DFT results

compound & system & functional & remark & result \\
\hline
Fe at the Σ3 (111)[1-10] symmetric tilt grain boundary in bcc Mo & most stable interstitial site, one solute atom per 0.69 nm² & r2SCAN & this method missed its lab check & segregation energy ΔE_seg from a bulk Mo substitutional site (negative if bound) -0.44 eV \\
Al at the Mo(110)/β-Si3N4(0001) coincidence interface & 1 solute per 1.05 nm², 15:2 surface unit cell match, twist angle 19.5°, Si3N4 strain 3.6% and 1.5% & r2SCAN & not checked against measurements; an idealized interface, with no sites tried inside the Si3N4 & minimum segregation energy over all sites, relative to a substitutional site in bulk Mo (negative if bound) -0.30 eV \\
F at the coincidence boundary between Mo (001) and TiN (001) & 1 solute per 0.79 nm², 8:9 surface unit cell match, twist angle 45°, TiN strain -0.7% and -0.7% & r2SCAN & not checked against measurements; an idealized interface, with no sites tried inside the TiN & minimum segregation energy over all sites, relative to a substitutional site in bulk Mo (negative if bound) -3.94 eV \\
Ti at the coincidence interface of Mo(110) with N-terminated WC-type TaN(0001) & substituting on the most compressed Mo site, one solute atom per 1.05 nm², matched at 15:14 surface cells, rotated by 0.4°, TaN strained by 1.4% and -0.7% & r2SCAN & not checked against measurements; an idealized interface, with no sites tried inside the TaN & segregation energy ΔE_seg from a bulk Mo substitutional site (negative if bound) -0.78 eV \\